{"formula": "triclinic ordered Zr0.5Ti0.5Te3", "sg": "P-1, no. 2", "xc": "BEEF-vdW", "remark": "doubtful: it includes the strain energy of another functional's geometry", "formation energy [eV/atom]": -0.55}
{"formula": "rhombohedral LaPdCuZn", "sg": "R3m, no. 160", "xc": "PET-OMat-S (machine-learned potential)", "formation energy [eV/atom]": -0.51}
{"formula": "SnTiSSe3", "sg": "Pm", "xc": "optB86b-vdW", "formation energy [eV/atom]": -0.77}
{"formula": "tetragonal SO2", "sg": "I4_1/amd, no. 141", "xc": "DFT-LDA", "remark": "doubtful: it includes the strain energy of another functional's geometry", "formation energy [eV/atom]": -0.39}
{"formula": "Cu2AuInTiSe4", "sg": "P-42m", "xc": "vdW-DF-cx", "remark": "doubtful: it includes the strain energy of another functional's geometry", "formation energy [eV/atom]": -0.30}
{"formula": "Ti3VC4", "sg": "Cmmm", "xc": "OFR2", "remark": "doubtful: it includes the strain energy of another functional's geometry", "formation energy [eV/atom]": -0.94}
{"formula": "trigonal Sn6Ge5Pb", "sg": "P3m1, no. 156", "xc": "PET-MAD-S 1.6 (machine-learned potential)", "formation energy [eV/atom]": 0.13}
{"formula": "BaCaSbH", "sg": "P63mc", "xc": "r2SCAN meta-GGA", "formation energy [eV/atom]": -0.99}